First-principles data

crystal	case	theory	remark	result
(101) face of α-cristobalite SiO2 bearing 2.4 –OSi(CH3)3 and 2.4 –OH groups per square nanometer	band of the symmetric C-H stretch of CH3 bonded to Si (5 modes per cell) at the reacting site after the step O-H* + SiMe3(NMe2) → O-SiMe3* + HNMe2, in-plane cell area of 1.6 nm²	PBEsol	not checked against measurements; one of several forms of this termination; the product may have lower forms; rough, from few k-points	infrared intensity (per cell, summed over both in-plane directions) 9.5 km/mol
β-Si3N4(0001) covered with NH2 (6.0 nm⁻²) and NH (6.0 nm⁻²)	band of the antisymmetric N-H stretch of weakly hydrogen-bonded NH2 bonded to Hf and Si (one mode per cell) at the reacting site before the step N-Hf(NH2)(NMe2)2* + NH3 → N-Hf(NH2)2(NMe2)* + HNMe2 (earlier: Hf(NMe2)4 binds at N-H and loses NMe2 as HNMe2, then NH3 replaces the grafted group's NMe2 with NH2, releasing HNMe2), in-plane cell area of 1.5 nm²	PBEsol	not checked against measurements; rough, from few k-points	infrared intensity (per cell, summed over both in-plane directions) 36 km/mol
hydroxylated m-HfO2(-111) surface (OH coverage: 2.3 nm⁻² terminal, 2.3 nm⁻² bridging)	band of the antisymmetric Hf-O stretch of O bonded to two Hf (mixed with the bend of OH bonded to two Hf; one mode per cell) at the reacting site after the step O-H* + HfCp2Cl2 → O-Hf(C5H5)2Cl* + HCl, in-plane cell area of 1.3 nm²	rev-vdW-DF2	not checked against measurements; the product may have lower forms	infrared intensity (per cell, field normal to the surface) 160 km/mol
Si(110) with adsorbed H covering the rest of the surface	band of the antisymmetric C-H stretch of CH3 bonded to Si (2 modes per cell) at the reacting site after the step SiH3CH3(g) → SiH2CH3* + H* (at two bonded surface atoms (bare Si and bare Si)), in-plane cell area of 1.3 nm²	rev-vdW-DF2	not checked against measurements; the product may have lower forms	infrared intensity (per cell, field normal to the surface) 2.5 km/mol